Task: estimate the r2SCAN+rVV10 result for bilayer Sb2Te2Se.
Answer: normal stiffness 36.8 GPa/nm, shear stiffness 15.7 GPa/nm and gap between the layers' outermost nuclei 3.119 Å

Q: What does r2SCAN+rVV10 with HSE06 band edges give for P4/nmm SnO(001)/C2/m As2Te3(001)?
A: The valence offset (film less substrate) is 0.30 eV and the conduction offset (film less substrate) is -0.12 eV.

Q: What does r²SCAN give for substitutional B on the Si site at the TiSi(001)/Si(111) interface (1.95×10¹⁴ per cm²) (remark: another sort of site lies lower; a lone dopant may differ; an idealized interface; this method failed its lab check)?
A: The electron barrier is 0.65 eV and the hole barrier is 0.12 eV.

Q: What does r2SCAN+rVV10 give for the Fm-3m CdF2(110)/Cmc21 SrBi2Ta2O9(100) interface?
A: The shortest distance across is 2.24 Å.

Task: estimate the r2SCAN+rVV10 result for the P6/mmm YSi2(10-11)/Cmc21 Si2N2O(110) interface.
Answer: shortest distance across 1.78 Å and interface dipole -0.86 eV

Task: estimate the r2SCAN+rVV10 with HSE06 band edges result for the 1L WS2/Ru(10-11) interface (remark: this method failed a lab check: a barrier's change between two contacts, against spectra).
Answer: electron barrier 0.855 eV and hole barrier 1.212 eV

Q: What does r2SCAN with HSE06 band edges give for the YRh–Ge(110) interface (remark: this method failed its lab check)?
A: The electron barrier is 0.70 eV and the hole barrier is -0.04 eV.

Task: estimate the r2SCAN+rVV10 result for the F-43m AlSb(110)/Cmcm BaPdS2(110) interface.
Answer: work of separation 0.62 J/m², shortest distance across 2.36 Å and interface dipole 1.97 eV

Q: What does r2SCAN+rVV10 with HSE06 band edges give for P21/m HfS3(001)/P212121 GeF2(101)?
A: The valence offset (film less substrate) is 0.43 eV and the conduction offset (film less substrate) is -2.77 eV.

Task: estimate the r2SCAN+rVV10 result for the P63/mcm Hf5Al3N(10-10)/P63/mmc Cr2AlC(0001) interface.
Answer: work of separation 4.34 J/m², shortest distance across 2.33 Å and contact potential -0.02 eV

Q: What does r²SCAN give for the Rh2Ge–GaN(000-1) interface?
A: The interface energy is 1.79 J/m².

Q: What does r2SCAN+rVV10 give for P-4m2 AlGaAs2(112) [zincblende (110)]/P-4m2 AlInP2(112) [zincblende (110)], coincidence cell 2 (remark: not checked against measurements)?
A: The valence offset (film less substrate) is 0.37 eV and the conduction offset (film less substrate) is -0.06 eV.